DFT results

compound & case & functional & remark & quadrupole coupling C_Q of ¹⁷O [MHz] & field-gradient asymmetry η \\
\hline
amorphous InGaZnO4 of low density (5.53 g/cm³) & O atom (bonded to 2 In and 1 Ga; 3.99 Å from the defect) at interstitial H (charge -1; as H on metal; nearest metals Ga at 1.5 Å, Ga at 2.5 Å, Ga at 2.6 Å, Zn at 3.2 Å and Ga at 3.4 Å) & DFT-r2SCAN & such values missed their lab check; a learned potential made the glass; usually not the lowest form at this charge; includes a lasting rearrangement of the glass & 3.88 & 0.45 \\